Simulation summary

| Compound | Symmetry | System | Theory | Remark | Result |
|---|---|---|---|---|---|
| orthorhombic platinum monosilicide | Pnma | -2% biaxial strain in the (001) plane | DFT-PBEsol | - | density of states within about 0.4 eV of the Fermi level 0.245 states/eV per atom |
| Ga2SbBi | R3m | - | revPBE+D3(BJ) | doubtful | density of states within about 0.4 eV of the Fermi level 0.085 states/eV per atom |
| chi-WCo3 | - | - | DFT-PBE | - | density of states within about 0.4 eV of the Fermi level 0.837 states/eV per atom; spin polarisation near the Fermi level -6.24 %; largest spin moment on one atom 0.392 μB |
| InMo | Pm-3m | - | DFT (LDA) | - | density of states within about 0.4 eV of the Fermi level 1.175 states/eV per atom; shear modulus (Hill average) 55.66 GPa; Young's modulus (Hill average) 151.3 GPa |
| InCu3O2 | R-3m | Zn substituting for Cu, 1 in 12 | DFT-PBE | - | density of states within about 0.4 eV of the Fermi level 0.163 states/eV per atom |
| MoCr3B4 | Amm2 | W substituting for Cr (site 2 of 2), 11.1% W | DFT-PBEsol | - | density of states within about 0.4 eV of the Fermi level 0.622 states/eV per atom |
| NbSSe | R3m | P_S center, dopant: P, 8.33% | DFT-PBEsol | - | density of states within about 0.4 eV of the Fermi level 0.566 states/eV per atom |
| TaTiAl8 | P2/m | Ga_Al center (site 1 of 4), 1 out of 32 | r²SCAN+SOC | - | density of states within about 0.4 eV of the Fermi level 0.473 states/eV per atom |
| NbRu2Ir | P4/mmm | - | DFT-PBEsol | - | density of states within about 0.4 eV of the Fermi level 0.880 states/eV per atom |
| CuOsO3 | R-3c | - | DFT (LDA) | - | density of states within about 0.4 eV of the Fermi level 0.695 states/eV per atom |
| D023 hafnium trialuminide | - | Ta_Hf center, 1 out of 10 | DFT-PBEsol | - | density of states within about 0.4 eV of the Fermi level 0.291 states/eV per atom |
| beta-LiAl | Fd-3m | Zn substituting for Al, 3.12% Zn | DFT-PBEsol | doubtful | density of states within about 0.4 eV of the Fermi level 0.132 states/eV per atom |
| BaCuGaP2 | I-4m2 | neutral Ga-on-Cu antisite, 25-atom cell | DFT-PBE | doubtful | density of states within about 0.4 eV of the Fermi level 0.205 states/eV per atom |
| thorium monosilicide (ThSi) | P63/mmc | - | DFT-r2SCAN | - | density of states within about 0.4 eV of the Fermi level 0.409 states/eV per atom |
| Ga2AsSb | P3m1 | neutral Cu_i center, 36-site supercell | DFT-PBEsol | - | density of states within about 0.4 eV of the Fermi level 0.169 states/eV per atom |
| PtPd2 | P-3m1 | neutral v_Pt center, 24-site supercell | DFT-PBE | doubtful | density of states within about 0.4 eV of the Fermi level 1.550 states/eV per atom |
| Co2Al | P-3m1 | - | DFT-PBEsol | - | density of states within about 0.4 eV of the Fermi level 0.989 states/eV per atom; spin polarisation near the Fermi level -49.80 %; largest spin moment on one atom 1.696 μB |
| LiB4Ge | Pmmm | Zn substituting for Li, 1 in 4 | PBE+D3 | - | density of states within about 0.4 eV of the Fermi level 0.255 states/eV per atom |
| RuPtCu2Al4 | Cmm2 | Fe substituting for Al (site 1 of 3), 25% Fe | r²SCAN+rVV10 | - | density of states within about 0.4 eV of the Fermi level 0.347 states/eV per atom; spin polarisation near the Fermi level -8.79 %; net spin moment of the cell 3.724 μB; largest spin moment on one atom 3.117 μB |
| SnSi4CGe4 | Cm | neutral Ge vacancy (site 4 of 4), 30-atom cell | DFT (LDA) | - | density of states within about 0.4 eV of the Fermi level 0.268 states/eV per atom |
| Sr4NbSnTi2O12 | I4/mmm | - | RPBE | doubtful | density of states within about 0.4 eV of the Fermi level 0.183 states/eV per atom |
| fluorite-type CoSi2 | Fm-3m | - | WC | - | density of states within about 0.4 eV of the Fermi level 0.366 states/eV per atom |
| NiAl | R-3m | Li substituting for Ni, 1 in 16 | DFT-r2SCAN | - | density of states within about 0.4 eV of the Fermi level 0.454 states/eV per atom |
| WNbS3Te | P3m1 | Se_S center (site 2 of 3), 1 out of 12 | PBE+D3(BJ) | doubtful | density of states within about 0.4 eV of the Fermi level 0.516 states/eV per atom |